{"compound": "rock-salt PbSe", "space_group": "Fm-3m", "system": "tantalum in an interstitial position (Ta_i)", "method": "DFT-HSE06", "remark": "this charge state isn't settled", "nearest-neighbor Ta-Se distance (charge state +5) [Å]": 2.43, "nearest-neighbor Ta-Se distance (charge state +4) [Å]": 2.49}